Calculated properties

crystal, space group, functional, remark, "computed lowest unoccupied minus highest occupied band energy on the Brillouin-zone sampling grid (can exceed the band gap, 0 if smaller than 0.1 eV) [eV]"
orthorhombic Gd3Rh2Ga2, #57, PBE+U, -, 0.00
cubic CaCu3Mn4O12, #204, PBE+U, -, 0.00
Dy2Co7B3, P6/mmm, PBE, 4f levels left out, 0.00
LiCoPO4, Pnma, r2SCAN, -, 1.66
monoclinic Tm4FeS6Se, #8, PBE, 4f levels left out, 0.23
quadruple perovskite BiMn7O12, #8, PBE+U, -, 0.00
monoclinic LiPbFe2F9, #15, r2SCAN, -, 2.43
orthorhombic Li4V2Ga, #55, PBE, -, 0.00
monoclinic CdCo7O8, #8, r2SCAN, -, 0.00
monoclinic Ca2CoAsO6, #12, PBE+U, -, 1.05
tetragonal Li2Ba3V4O13, #139, PBE+U, -, 0.00
GdSmNi4B4, P4/mmm, PBE+U, 4f levels left out, 0.00
monoclinic CsCoB3F12, #8, PBE+U, -, 3.66
TmV2Fe10, Immm, PBE, 4f levels left out, 0.00
rhombohedral K2FeSe2O6, #166, r2SCAN, -, 1.01
tetragonal Mn2HgF6, #136, PBE+U, -, 1.50